DFT results

With MACE-MPA-0 (machine-learned potential), we obtain for Y2ZrSb3 (yttrium zirconium antimonide) in No. 139 a single-crystal elastic constant C44 of 25.12 GPa, a Hill-averaged Poisson ratio of 0.249, an aggregate compressional wave velocity V_P of 4.343 km/s, a polycrystalline transverse sound velocity of 2.512 km/s and a Debye temperature (elastic) of 273.4 K.